compound	symmetry	theory	energy of formation [eV/atom]
GaNa2I3	C2/c, no. 15	r2SCAN	-1.20
NiCo5Rh4	P-6m2, no. 187	PET-OMat-S (machine-learned potential)	0.06